First-principles data

Calculations on TiSn4S10 (space group P-3m1) with LDA yield a calculated band gap of 0.32 eV.